{"compound": "sodium zirconium sulfide (Na2ZrS3)", "space_group": "C2/m, monoclinic", "method": "rev-vdW-DF2", "D_calc [g/cm^3]": 3.08}
{"compound": "MgCu2-type NpNi2", "method": "r²SCAN", "D_calc [g/cm^3]": 13.18, "ΔE vs. competing phases [meV/atom]": -35, "cohesive energy [eV atom⁻¹]": 4.86, "N(EF) [per eV per atom]": 0.49}
{"compound": "potassium nickel gold fluoride (KNiAuF6)", "space_group": "I-4m2, tetragonal", "method": "r2SCAN+U", "D_calc [g/cm^3]": 4.68, "ΔE vs. competing phases [meV/atom]": 174}
{"compound": "MgPSe3", "space_group": "R-3", "method": "PBE", "D_calc [g/cm^3]": 3.47, "ΔE vs. competing phases [meV/atom]": -77, "cohesive energy [eV atom⁻¹]": 3.19}
{"compound": "Ti2Mo2AlC3 MAX phase", "method": "PBE", "D_calc [g/cm^3]": 6.23, "ΔE vs. competing phases [meV/atom]": -59, "cohesive energy [eV atom⁻¹]": 6.85, "N(EF) [per eV per atom]": 0.35, "lab value": "density = 6.15 g/cm³ (ceramic, 99% dense)"}
{"compound": "lithium barium zinc oxide (Li2BaZn2O4)", "space_group": "C2/m, monoclinic", "method": "r²SCAN", "D_calc [g/cm^3]": 5.31, "ΔE vs. competing phases [meV/atom]": 13, "cohesive energy [eV atom⁻¹]": 4.19}
{"compound": "RbIn(CO3)2", "space_group": "R-3m, rhombohedral", "method": "r2SCAN+rVV10", "D_calc [g/cm^3]": 3.98, "cohesive energy [eV atom⁻¹]": 5.34}
{"compound": "intermetallic Li4CaEuPb2", "space_group": "R-3m, rhombohedral", "method": "r2SCAN+rVV10", "D_calc [g/cm^3]": 6.08, "ΔE vs. competing phases [meV/atom]": 2, "cohesive energy [eV atom⁻¹]": 2.67, "N(EF) [per eV per atom]": 0.10}
{"compound": "intermetallic ZrCuSn", "space_group": "P6_3mc, hexagonal", "method": "r²SCAN", "D_calc [g/cm^3]": 8.06, "ΔE vs. competing phases [meV/atom]": 9, "cohesive energy [eV atom⁻¹]": 4.71, "N(EF) [per eV per atom]": 0.39}
{"compound": "Na2CrH2F8", "space_group": "C2/m, monoclinic", "method": "r2SCAN+U", "D_calc [g/cm^3]": 2.97, "ΔE vs. competing phases [meV/atom]": -22}
{"compound": "intermetallic Nb3Au2", "space_group": "I4/mmm, tetragonal", "method": "PBE", "D_calc [g/cm^3]": 12.46, "ΔE vs. competing phases [meV/atom]": -46, "cohesive energy [eV atom⁻¹]": 5.58, "N(EF) [per eV per atom]": 0.72}
{"compound": "actinium magnesium titanium oxide (Ac2MgTiO6)", "space_group": "R-3, rhombohedral", "method": "r²SCAN", "D_calc [g/cm^3]": 8.14, "ΔE vs. competing phases [meV/atom]": -58, "cohesive energy [eV atom⁻¹]": 6.61}
{"compound": "Co3Zn", "space_group": "Pm-3m", "method": "r²SCAN", "D_calc [g/cm^3]": 8.80, "cohesive energy [eV atom⁻¹]": 3.85, "N(EF) [per eV per atom]": 0.93}
{"compound": "chromium arsenide (Cr2As)", "space_group": "P4/nmm, tetragonal", "method": "PBE", "D_calc [g/cm^3]": 7.37, "ΔE vs. competing phases [meV/atom]": 87, "cohesive energy [eV atom⁻¹]": 3.79, "N(EF) [per eV per atom]": 0.72, "lab value": "density = 7.04 g/cm³"}
{"compound": "manganese iron sulfide (MnFeS2)", "space_group": "Pmn2_1, orthorhombic", "method": "r²SCAN", "D_calc [g/cm^3]": 3.48, "cohesive energy [eV atom⁻¹]": 4.22}
{"compound": "lithium calcium arsenide (LiCaAs)", "space_group": "P-62m, hexagonal", "method": "r²SCAN", "D_calc [g/cm^3]": 3.23, "ΔE vs. competing phases [meV/atom]": 6, "cohesive energy [eV atom⁻¹]": 3.40}
{"compound": "cobalt nickel silicide (CoNiSi4)", "space_group": "P4/mmm, tetragonal", "method": "r²SCAN", "D_calc [g/cm^3]": 5.04, "cohesive energy [eV atom⁻¹]": 5.10, "N(EF) [per eV per atom]": 0.17}
{"compound": "TiCr2AlC2", "space_group": "P63/mmc", "method": "r²SCAN", "D_calc [g/cm^3]": 5.04, "cohesive energy [eV atom⁻¹]": 5.51, "lab value": "density = 5.04 g/cm³ (ceramic)"}
{"compound": "intermetallic Li3In", "space_group": "P2_1/m, monoclinic", "method": "PBE", "D_calc [g/cm^3]": 3.00, "ΔE vs. competing phases [meV/atom]": 18, "cohesive energy [eV atom⁻¹]": 2.02, "N(EF) [per eV per atom]": 0.28}
{"compound": "lanthanum magnesium hydride (LaMg2H7)", "space_group": "P4_12_12, tetragonal", "method": "r²SCAN", "D_calc [g/cm^3]": 3.38, "ΔE vs. competing phases [meV/atom]": 0, "cohesive energy [eV atom⁻¹]": 2.80, "lab value": "density = 3.349 g/cm³"}
{"compound": "MgHfNi2P2", "space_group": "Pmn21", "method": "r²SCAN", "D_calc [g/cm^3]": 7.81, "ΔE vs. competing phases [meV/atom]": 24, "cohesive energy [eV atom⁻¹]": 4.94, "N(EF) [per eV per atom]": 0.06}
{"compound": "K2CrCl4F", "space_group": "P4/mmm", "method": "r2SCAN+U", "D_calc [g/cm^3]": 2.39}
{"compound": "TiVMo2O6", "space_group": "R3", "method": "r2SCAN+U+rVV10", "D_calc [g/cm^3]": 5.74}
{"compound": "scheelite-type PbWO4", "space_group": "I4_1/a, tetragonal", "method": "r²SCAN", "D_calc [g/cm^3]": 8.36, "ΔE vs. competing phases [meV/atom]": -66, "cohesive energy [eV atom⁻¹]": 5.78, "lab value": "density = 8.3 g/cm³ (scheelite, single crystal)"}